First-principles data

## non-crystalline Al₂O₃ carrying 7.2 OH per nm² of surface, surface O atom (bonded to 3 Al; accepting an H bond from O; 2.9 Å below the adsorbate-free surface's top heavy atom) beside intact adsorbed SiHCl3, adsorption density 0.90 nm⁻²
r2SCAN on r2SCAN+rVV10 geometries results
remark: one small patch, and a learned potential made the glass; the surface is metastable, as it has a lower form; at best metastable, as a reacted form is lower; a bond of the surface opens
ground-state partial charge on O from Bader analysis: -1.63 e
Bader charge on O in the core-hole state, including the charge of the hole: -0.94 e

## β-Si₃N₄ [No. 176], substitutional germanium on the silicon site, charge -1, spin 1/2, about Cs symmetry, nucleus: Si with 4 N at 1.73 to 1.74 Å, 4.51 Å from the atom with the most spin
r2SCAN on HSE06 geometries results
remark: this charge is never the stable one; the isotropic part lacks core polarization
isotropic HFCC of ²⁹Si: -18.9 MHz
²⁹Si anisotropic hyperfine parameter b (with A∥ = a + 2b): -0.82 MHz

## polar o-HfO₂ co-doped on the cation sublattice with Al (12.5%) and Nb (12.5%), no applied stress, one quasirandom Hf₂₄Al₄Nb₄O₆₄ supercell, lowest-energy route found for polarity inversion of 32 f.u., path unconstrained
HSE06 on r2SCAN+rVV10 geometries results
remark: the saddle is unconfirmed
calculated VBM–CBM gap (at the transition state): 4.89 eV

## Al adatom on the P21/m AuAl(101̄) slab terminated by a plane of Al and Au atoms, ideally cut from the bulk at the most stable terminating plane, unit-cell β of 92°
PBEsol + transition-state theory with r2SCAN vibrations results
remark: the same calculation in r2SCAN missed its lab check on pure metals' adatoms; may depend on the cell's size; this ideal face wouldn't be stable in equilibrium
log10 D_defect (cm²/s) at 300 °C, ∥ [010]: -4.0